First-principles data

Q: What does revPBE+D3(BJ) give for rutile GeO₂ (relaxed from the rutile structure)?
A: The theoretical min. direct gap is 1.355 eV.
In experiments on GeO2 (P42/mnm), the band gap is 4.68 eV (rutile).

Task: estimate the HSE06@PBE result for CuAu-ordered AlAs₂Ga (P4̄m2).
Answer: theoretical min. direct gap 1.843 eV

Q: What does PBE+D3 give for hexagonal BCLi (P6₃/mmc)?
A: The theoretical min. direct gap is 1.331 eV.

Task: estimate the HSE06@PBE result for cubic F₃MgRb.
Answer: theoretical min. direct gap 9.633 eV

Task: estimate the HSE06 hybrid DFT result for half-Heusler GePtTi (F4̄3m) (at 6 GPa).
Answer: theoretical min. direct gap 2.721 eV

Q: What does AM05 give for antifluorite Li2Se (Fm-3m)?
A: The theoretical min. direct gap is 3.404 eV.

Q: What does HSE06 hybrid DFT give for half-Heusler AlLiSi (at 2.5 GPa)?
A: The theoretical min. direct gap is 2.345 eV.

Q: What does GW (G0W0 from PBE) give for AlB2N3 (I-4m2) (+1% biaxial strain in the (100) plane)?
A: The theoretical min. direct gap is 5.010 eV.

Q: What does DFT (PBEsol) give for KTlO2 (R-3m)?
A: The theoretical min. direct gap is 1.066 eV.

Task: estimate the DFT (PBE) result for NaCl-type BrLi.
Answer: theoretical min. direct gap 4.900 eV
Measurements on it find a band gap of 7.9 eV.

Q: What does PBE0@PBE give for wurtzite SeZn (P6₃mc)?
A: The theoretical min. direct gap is 3.185 eV.
Experiment gives it a band gap of 2.8 eV (wurtzite, 300 K, direct).

Q: What does HSE06 hybrid DFT give for trigonal AlBN₂ (P3m1) ((101̄0)-plane biaxial strain: +2.4%)?
A: The theoretical min. direct gap is 5.962 eV.